First-principles data

Compound, Space group, Theory, Effective density of valence states at 300 K [per cm³], Distance to the next valence band of its spin [eV], Distance to the valence top of the other spin [eV]
ZnNiCr4S8, F-43m, r2SCAN meta-GGA, 4.9e+19, 0.58, 0.26